Relaxed structures from a DFT study of CH3 adsorbed on Co/Si-terminated CoSi(100) precovered with 0.6 iPr-dad per nm²

They can include metastable forms and reference structures, such as a clean host or a free molecule. Learned potentials proposed many of the starting structures, and made any amorphous part.

A slab (C9Co64H19N2Si64), relaxed in rev-vdW-DF2 with the first 64 atoms held:
158
Lattice="12.4992 0 0 0 12.4992 0 0 0 25" pbc="T T F"
Co 0 2.219 6
Co 6.25 2.219 6
Co 3.125 5.344 6
Co 9.374 5.344 6
Co 0 8.469 6
Co 6.25 8.469 6
Co 3.125 11.594 6
Co 9.374 11.594 6
Si 0.983 0 6.055
Si 7.232 0 6.055
Si 4.107 3.125 6.055
Si 10.357 3.125 6.055
Si 0.983 6.25 6.055
Si 7.232 6.25 6.055
Si 4.107 9.374 6.055
Si 10.357 9.374 6.055
Si 4.687 0.58 6.874
Si 10.937 0.58 6.874
Co 2.468 1.562 6.929
Co 8.718 1.562 6.929
Si 1.562 3.704 6.874
Si 7.812 3.704 6.874
Co 5.593 4.687 6.929
Co 11.842 4.687 6.929
Si 4.687 6.829 6.874
Si 10.937 6.829 6.874
Co 2.468 7.812 6.929
Co 8.718 7.812 6.929
Si 1.562 9.954 6.874
Si 7.812 9.954 6.874
Co 5.593 10.937 6.929
Co 11.842 10.937 6.929
Co 4.687 2.468 8.21
Co 10.937 2.468 8.21
Co 1.562 5.593 8.21
Co 7.812 5.593 8.21
Co 4.687 8.718 8.21
Co 10.937 8.718 8.21
Co 1.562 11.842 8.21
Co 7.812 11.842 8.21
Si 0.58 1.562 8.264
Si 6.829 1.562 8.264
Si 3.704 4.687 8.264
Si 9.954 4.687 8.264
Si 0.58 7.812 8.264
Si 6.829 7.812 8.264
Si 3.704 10.937 8.264
Si 9.954 10.937 8.264
Co 5.344 0 9.139
Co 11.594 0 9.139
Si 3.125 0.983 9.084
Si 9.374 0.983 9.084
Co 2.219 3.125 9.139
Co 8.469 3.125 9.139
Si 0 4.107 9.084
Si 6.25 4.107 9.084
Co 5.344 6.25 9.139
Co 11.594 6.25 9.139
Si 3.125 7.232 9.084
Si 9.374 7.232 9.084
Co 2.219 9.374 9.139
Co 8.469 9.374 9.139
Si 0 10.357 9.084
Si 6.25 10.357 9.084
Co 0.004 2.217 10.415
Co 6.261 2.217 10.416
Co 3.136 5.332 10.432
Co 9.385 5.349 10.425
Co 0.019 8.484 10.434
Co 6.265 8.461 10.415
Co 3.127 11.59 10.445
Co 9.379 11.584 10.417
Si 7.231 -0.001 10.486
Si 4.102 3.115 10.492
Si 10.353 3.142 10.476
Si 0.989 6.243 10.49
Si 7.231 6.251 10.494
Si 4.104 9.362 10.495
Si 10.368 9.381 10.492
Si 0.989 12.484 10.52
Si 4.717 0.567 11.28
Si 10.923 0.589 11.287
Co 8.723 1.546 11.293
Si 1.572 3.686 11.325
Si 7.815 3.701 11.296
Co 5.608 4.647 11.31
Co 11.856 4.674 11.306
Si 4.696 6.797 11.297
Si 10.941 6.828 11.303
Co 8.738 7.79 11.311
Si 7.809 9.937 11.294
Si 1.601 9.957 11.325
Co 5.609 10.897 11.3
Co 2.493 1.524 11.371
Co 2.495 7.764 11.351
Co 11.878 10.941 11.375
Co 4.734 2.489 12.607
Co 10.942 2.519 12.585
Co 1.597 5.586 12.609
Co 7.863 5.617 12.609
Co 4.734 8.697 12.586
Co 10.98 8.756 12.618
Co 7.851 11.864 12.599
Si 0.523 1.611 12.675
Si 9.948 10.937 12.739
Si 6.869 1.56 12.846
Si 3.692 4.639 12.848
Si 0.597 7.776 12.774
Co 1.594 11.889 12.773
Si 9.988 4.69 12.853
Si 6.857 7.792 12.858
Si 3.76 10.898 12.865
Co 8.46 3.094 13.406
Co 5.352 6.166 13.384
Co 11.579 6.22 13.422
Co 2.219 9.303 13.411
Co 8.461 9.331 13.402
Co 5.391 12.435 13.376
Co 11.551 0.007 13.469
Si 3.353 0.917 13.5
Si 9.436 0.978 13.457
Co 2.101 3.031 13.536
Si 0.043 4.101 13.501
Si 6.353 4.059 13.461
Si 9.47 7.209 13.472
Si 0.102 10.222 13.518
Si 6.339 10.293 13.461
Si 3.245 7.154 13.584
C 1.541 12.45 14.775
N 2.292 1.208 14.926
N 11.95 11.226 14.972
H 2.262 8.993 15.214
C 0.111 12.442 15.167
C 2.677 7.916 15.267
H 2.085 11.636 15.289
H 10.217 10.148 15.369
H 1.878 7.335 15.75
H 4.184 3.081 15.841
H 2.503 3.691 15.888
H 3.554 8.008 15.924
H 12.259 0.58 15.988
C 10.979 10.685 15.967
H 9.855 0.044 16.158
H 12.131 8.853 16.213
H 4.654 0.621 16.283
C 2.698 1.564 16.317
C 3.219 2.995 16.363
C 11.713 9.661 16.832
C 10.277 11.752 16.795
C 3.732 0.588 16.887
H 1.774 1.508 16.924
H 3.368 12.05 16.9
H 9.447 11.284 17.343
H 3.361 3.315 17.406
H 0.036 10.138 17.39
H 10.95 12.21 17.536
H 11.017 9.211 17.556
H 3.985 0.869 17.92

A slab (C9Co64H19N2Si64), relaxed in rev-vdW-DF2 with the first 64 atoms held:
158
Lattice="12.4992 0 0 0 12.4992 0 0 0 25" pbc="T T F"
Co 0 2.219 6
Co 6.25 2.219 6
Co 3.125 5.344 6
Co 9.374 5.344 6
Co 0 8.469 6
Co 6.25 8.469 6
Co 3.125 11.594 6
Co 9.374 11.594 6
Si 0.983 0 6.055
Si 7.232 0 6.055
Si 4.107 3.125 6.055
Si 10.357 3.125 6.055
Si 0.983 6.25 6.055
Si 7.232 6.25 6.055
Si 4.107 9.374 6.055
Si 10.357 9.374 6.055
Si 4.687 0.58 6.874
Si 10.937 0.58 6.874
Co 2.468 1.562 6.929
Co 8.718 1.562 6.929
Si 1.562 3.704 6.874
Si 7.812 3.704 6.874
Co 5.593 4.687 6.929
Co 11.842 4.687 6.929
Si 4.687 6.829 6.874
Si 10.937 6.829 6.874
Co 2.468 7.812 6.929
Co 8.718 7.812 6.929
Si 1.562 9.954 6.874
Si 7.812 9.954 6.874
Co 5.593 10.937 6.929
Co 11.842 10.937 6.929
Co 4.687 2.468 8.21
Co 10.937 2.468 8.21
Co 1.562 5.593 8.21
Co 7.812 5.593 8.21
Co 4.687 8.718 8.21
Co 10.937 8.718 8.21
Co 1.562 11.842 8.21
Co 7.812 11.842 8.21
Si 0.58 1.562 8.264
Si 6.829 1.562 8.264
Si 3.704 4.687 8.264
Si 9.954 4.687 8.264
Si 0.58 7.812 8.264
Si 6.829 7.812 8.264
Si 3.704 10.937 8.264
Si 9.954 10.937 8.264
Co 5.344 0 9.139
Co 11.594 0 9.139
Si 3.125 0.983 9.084
Si 9.374 0.983 9.084
Co 2.219 3.125 9.139
Co 8.469 3.125 9.139
Si 0 4.107 9.084
Si 6.25 4.107 9.084
Co 5.344 6.25 9.139
Co 11.594 6.25 9.139
Si 3.125 7.232 9.084
Si 9.374 7.232 9.084
Co 2.219 9.374 9.139
Co 8.469 9.374 9.139
Si 0 10.357 9.084
Si 6.25 10.357 9.084
Co 0.017 2.231 10.421
Co 6.26 2.215 10.425
Co 3.138 5.337 10.42
Co 9.398 5.341 10.422
Co 0.017 8.459 10.417
Co 6.261 8.469 10.426
Co 3.135 11.591 10.425
Co 9.393 11.597 10.429
Si 0.981 0 10.495
Si 4.107 3.126 10.494
Si 10.358 3.125 10.5
Si 0.985 6.245 10.486
Si 7.243 6.241 10.477
Si 4.107 9.379 10.491
Si 10.355 9.375 10.475
Si 7.239 12.495 10.493
Si 4.689 0.569 11.301
Si 10.951 0.563 11.303
Co 2.481 1.531 11.31
Si 1.569 3.693 11.305
Si 7.833 3.69 11.319
Co 5.615 4.669 11.305
Si 4.685 6.821 11.294
Si 10.959 6.818 11.301
Co 2.484 7.78 11.302
Co 8.728 7.796 11.337
Si 1.568 9.942 11.295
Si 7.831 9.943 11.325
Co 5.61 10.915 11.315
Co 11.854 10.904 11.301
Co 8.74 1.527 11.366
Co 11.837 4.704 11.363
Co 4.726 2.5 12.612
Co 10.972 2.462 12.601
Co 1.608 5.606 12.599
Co 7.868 5.628 12.593
Co 4.721 8.748 12.608
Co 10.939 8.71 12.559
Co 7.858 11.841 12.605
Co 1.609 11.851 12.61
Si 6.828 7.822 12.737
Si 6.835 1.542 12.769
Si 0.579 7.783 12.801
Si 0.604 1.542 12.86
Si 9.981 4.641 12.855
Si 3.737 4.681 12.852
Si 3.732 10.917 12.86
Si 9.965 10.914 12.856
Co 2.214 3.072 13.402
Co 5.344 6.216 13.401
Co 2.192 9.307 13.401
Si 0.077 10.282 13.447
Co 11.607 12.422 13.39
Co 5.333 12.458 13.412
Si 3.221 0.944 13.468
Co 8.431 3.077 13.458
Si 0.085 4.043 13.475
Si 6.338 4.094 13.458
Si 9.45 7.115 13.482
Si 3.218 7.189 13.463
Si 6.334 10.339 13.494
Si 9.496 0.917 13.588
Co 11.582 6.207 13.613
Co 8.444 9.318 13.551
N 8.891 7.854 15.053
H 6.998 6.979 15.157
C 8.896 1.638 15.279
H 8.454 2.7 15.265
H 1.102 5.784 15.428
N 11.829 6.868 15.375
H 8.111 1.019 15.736
C 9.927 8.41 15.825
H 9.768 1.726 15.944
C 7.764 7.303 15.89
H 8.652 5.317 15.956
C 11.207 7.904 15.979
C 0.448 6.265 16.17
H 6.891 9.265 16.241
H 1.602 8.116 16.297
H 11.805 4.443 16.507
H 9.645 9.237 16.482
C 8.242 6.069 16.649
C 7.138 8.351 16.801
H 11.771 8.421 16.763
C 1.314 7.267 16.938
C 12.382 5.179 17.087
H 7.396 5.613 17.187
H 6.204 7.947 17.219
H 2.236 6.755 17.25
H 9.02 6.333 17.382
H 0.699 4.653 17.604
H 7.795 8.614 17.643
H 11.715 5.62 17.846
H 0.83 7.653 17.848

A slab (C9Co64H19N2Si64), relaxed in rev-vdW-DF2 with the first 64 atoms held:
158
Lattice="12.4992 0 0 0 12.4992 0 0 0 25" pbc="T T F"
Co 0 2.219 6
Co 6.25 2.219 6
Co 3.125 5.344 6
Co 9.374 5.344 6
Co 0 8.469 6
Co 6.25 8.469 6
Co 3.125 11.594 6
Co 9.374 11.594 6
Si 0.983 0 6.055
Si 7.232 0 6.055
Si 4.107 3.125 6.055
Si 10.357 3.125 6.055
Si 0.983 6.25 6.055
Si 7.232 6.25 6.055
Si 4.107 9.374 6.055
Si 10.357 9.374 6.055
Si 4.687 0.58 6.874
Si 10.937 0.58 6.874
Co 2.468 1.562 6.929
Co 8.718 1.562 6.929
Si 1.562 3.704 6.874
Si 7.812 3.704 6.874
Co 5.593 4.687 6.929
Co 11.842 4.687 6.929
Si 4.687 6.829 6.874
Si 10.937 6.829 6.874
Co 2.468 7.812 6.929
Co 8.718 7.812 6.929
Si 1.562 9.954 6.874
Si 7.812 9.954 6.874
Co 5.593 10.937 6.929
Co 11.842 10.937 6.929
Co 4.687 2.468 8.21
Co 10.937 2.468 8.21
Co 1.562 5.593 8.21
Co 7.812 5.593 8.21
Co 4.687 8.718 8.21
Co 10.937 8.718 8.21
Co 1.562 11.842 8.21
Co 7.812 11.842 8.21
Si 0.58 1.562 8.264
Si 6.829 1.562 8.264
Si 3.704 4.687 8.264
Si 9.954 4.687 8.264
Si 0.58 7.812 8.264
Si 6.829 7.812 8.264
Si 3.704 10.937 8.264
Si 9.954 10.937 8.264
Co 5.344 0 9.139
Co 11.594 0 9.139
Si 3.125 0.983 9.084
Si 9.374 0.983 9.084
Co 2.219 3.125 9.139
Co 8.469 3.125 9.139
Si 0 4.107 9.084
Si 6.25 4.107 9.084
Co 5.344 6.25 9.139
Co 11.594 6.25 9.139
Si 3.125 7.232 9.084
Si 9.374 7.232 9.084
Co 2.219 9.374 9.139
Co 8.469 9.374 9.139
Si 0 10.357 9.084
Si 6.25 10.357 9.084
Co 0.018 2.233 10.43
Co 6.256 2.201 10.427
Co 9.383 5.335 10.423
Co 3.151 5.361 10.432
Co 0.009 8.453 10.423
Co 6.25 8.468 10.444
Co 3.125 11.588 10.413
Co 9.389 11.594 10.416
Si 0.976 0.015 10.477
Si 4.107 3.12 10.491
Si 10.363 3.127 10.491
Si 0.993 6.247 10.498
Si 7.229 6.245 10.493
Si 4.108 9.36 10.52
Si 10.362 9.372 10.482
Si 7.23 12.493 10.488
Si 4.696 0.559 11.318
Si 10.94 0.578 11.299
Co 2.483 1.539 11.306
Co 8.73 1.536 11.308
Si 1.584 3.696 11.306
Si 7.808 3.685 11.294
Co 5.612 4.65 11.3
Si 4.712 6.834 11.31
Si 10.948 6.811 11.312
Co 8.739 7.78 11.293
Si 7.845 9.947 11.275
Si 1.548 9.957 11.291
Co 11.849 10.922 11.295
Co 11.871 4.657 11.367
Co 2.499 7.81 11.384
Co 5.618 10.894 11.369
Co 4.726 2.469 12.611
Co 10.982 2.481 12.601
Co 1.607 5.601 12.609
Co 7.854 5.607 12.61
Co 10.979 8.759 12.598
Co 1.566 11.892 12.585
Co 7.861 11.867 12.6
Si 3.645 10.978 12.673
Si 6.828 1.5 12.83
Si 9.955 4.658 12.761
Si 0.562 7.784 12.753
Si 6.894 7.8 12.85
Co 4.719 8.749 12.765
Si 9.996 10.944 12.848
Si 0.605 1.583 12.875
Si 3.751 4.662 12.87
Co 2.241 3.077 13.408
Co 8.443 3.061 13.399
Co 5.364 6.189 13.385
Co 11.553 6.202 13.45
Co 8.522 9.323 13.375
Co 11.583 12.47 13.412
Si 3.176 0.956 13.488
Si 9.467 0.952 13.464
Si 6.34 4.048 13.455
Si 3.224 7.081 13.518
Si 9.462 7.196 13.451
Co 2.177 9.373 13.473
Si 6.482 10.296 13.494
Si 0.062 10.353 13.459
Co 5.235 12.405 13.509
Si 0.131 4.055 13.59
C 4.685 9.309 14.772
N 5.438 10.559 14.93
N 2.597 8.094 14.976
C 3.256 9.308 15.164
C 11.936 4.682 15.282
H 11.459 5.723 15.281
H 5.22 8.485 15.285
H 0.936 6.949 15.416
H 11.144 4.017 15.655
H 7.359 12.402 15.832
H 5.69 0.543 15.88
H 0.265 4.748 16.003
C 1.66 7.548 15.996
H 2.911 9.943 15.989
H 0.426 9.342 16.102
H 2.94 5.814 16.335
H 7.786 9.935 16.291
C 5.848 10.914 16.319
C 6.394 12.336 16.357
C 0.892 8.607 16.775
C 2.456 6.617 16.912
H 6.482 8.893 16.917
C 6.864 9.924 16.896
H 4.923 10.877 16.925
H 0.09 8.116 17.344
H 6.544 0.159 17.399
H 3.237 7.179 17.448
H 1.534 9.138 17.494
H 1.79 6.158 17.658
H 7.123 10.208 17.927

A slab (C9Co64H19N2Si64), relaxed in rev-vdW-DF2 with the first 64 atoms held:
158
Lattice="12.4992 0 0 0 12.4992 0 0 0 25" pbc="T T F"
Co 0 2.219 6
Co 6.25 2.219 6
Co 3.125 5.344 6
Co 9.374 5.344 6
Co 0 8.469 6
Co 6.25 8.469 6
Co 3.125 11.594 6
Co 9.374 11.594 6
Si 0.983 0 6.055
Si 7.232 0 6.055
Si 4.107 3.125 6.055
Si 10.357 3.125 6.055
Si 0.983 6.25 6.055
Si 7.232 6.25 6.055
Si 4.107 9.374 6.055
Si 10.357 9.374 6.055
Si 4.687 0.58 6.874
Si 10.937 0.58 6.874
Co 2.468 1.562 6.929
Co 8.718 1.562 6.929
Si 1.562 3.704 6.874
Si 7.812 3.704 6.874
Co 5.593 4.687 6.929
Co 11.842 4.687 6.929
Si 4.687 6.829 6.874
Si 10.937 6.829 6.874
Co 2.468 7.812 6.929
Co 8.718 7.812 6.929
Si 1.562 9.954 6.874
Si 7.812 9.954 6.874
Co 5.593 10.937 6.929
Co 11.842 10.937 6.929
Co 4.687 2.468 8.21
Co 10.937 2.468 8.21
Co 1.562 5.593 8.21
Co 7.812 5.593 8.21
Co 4.687 8.718 8.21
Co 10.937 8.718 8.21
Co 1.562 11.842 8.21
Co 7.812 11.842 8.21
Si 0.58 1.562 8.264
Si 6.829 1.562 8.264
Si 3.704 4.687 8.264
Si 9.954 4.687 8.264
Si 0.58 7.812 8.264
Si 6.829 7.812 8.264
Si 3.704 10.937 8.264
Si 9.954 10.937 8.264
Co 5.344 0 9.139
Co 11.594 0 9.139
Si 3.125 0.983 9.084
Si 9.374 0.983 9.084
Co 2.219 3.125 9.139
Co 8.469 3.125 9.139
Si 0 4.107 9.084
Si 6.25 4.107 9.084
Co 5.344 6.25 9.139
Co 11.594 6.25 9.139
Si 3.125 7.232 9.084
Si 9.374 7.232 9.084
Co 2.219 9.374 9.139
Co 8.469 9.374 9.139
Si 0 10.357 9.084
Si 6.25 10.357 9.084
Co 0.015 2.22 10.416
Co 6.258 2.223 10.416
Co 3.133 5.347 10.423
Co 9.379 5.33 10.426
Co 0.008 8.462 10.424
Co 6.271 8.483 10.439
Co 3.135 11.586 10.418
Co 9.375 11.587 10.443
Si 0.985 0.001 10.485
Si 4.108 3.142 10.473
Si 10.352 3.116 10.489
Si 7.226 6.235 10.507
Si 0.979 6.252 10.492
Si 4.12 9.381 10.491
Si 10.355 9.364 10.498
Si 7.234 12.486 10.523
Si 4.683 0.584 11.293
Si 10.968 0.562 11.279
Co 2.473 1.549 11.294
Si 1.564 3.704 11.298
Si 7.825 3.685 11.318
Co 11.853 4.66 11.308
Si 4.696 6.832 11.294
Si 10.935 6.812 11.299
Co 2.484 7.794 11.303
Co 8.733 7.772 11.303
Si 1.565 9.943 11.291
Si 7.842 9.957 11.311
Co 11.867 10.896 11.3
Co 8.747 1.498 11.369
Co 5.613 4.652 11.353
Co 5.631 10.939 11.374
Co 4.686 2.499 12.562
Co 10.996 2.48 12.592
Co 1.6 5.626 12.61
Co 7.828 5.587 12.634
Co 10.986 8.719 12.618
Co 4.732 8.766 12.616
Co 1.614 11.873 12.6
Si 6.772 1.652 12.704
Si 3.707 10.942 12.743
Si 0.627 1.563 12.846
Si 9.956 4.64 12.822
Si 3.723 4.68 12.801
Si 10.02 10.919 12.844
Co 7.845 11.864 12.768
Si 0.612 7.792 12.86
Si 6.877 7.779 12.882
Co 8.457 3.035 13.419
Co 2.207 3.1 13.412
Co 5.313 6.24 13.363
Co 11.571 6.184 13.402
Co 2.217 9.335 13.397
Co 8.493 9.311 13.39
Co 11.654 12.434 13.374
Si 9.609 0.922 13.517
Si 3.196 0.986 13.465
Si 0.094 4.069 13.462
Si 3.215 7.213 13.451
Si 9.451 7.163 13.461
Si 6.353 10.202 13.51
Si 0.111 10.304 13.464
Co 5.321 12.498 13.484
Si 6.345 4.067 13.695
C 7.815 12.361 14.793
N 8.584 1.084 14.972
N 5.703 11.184 14.971
C 6.386 12.38 15.185
H 8.331 11.504 15.274
H 4 10.068 15.376
C 5.856 3.988 15.556
H 5.74 2.929 15.838
H 8.988 3.573 15.765
H 4.907 4.503 15.77
H 10.602 2.818 15.861
H 6.053 0.506 16.022
C 4.743 10.635 15.971
H 3.57 12.467 16.121
H 6.655 4.44 16.163
C 9.609 2.855 16.333
H 5.963 8.852 16.26
H 10.813 0.345 16.432
C 8.962 1.476 16.351
C 4.009 11.698 16.775
H 8.017 1.538 16.926
C 5.5 9.649 16.86
C 9.881 0.446 17.014
H 9.413 11.953 17.083
H 3.189 11.22 17.329
H 9.725 3.241 17.357
H 6.292 10.165 17.427
H 4.666 12.188 17.51
H 4.809 9.182 17.577
H 10.14 0.768 18.033
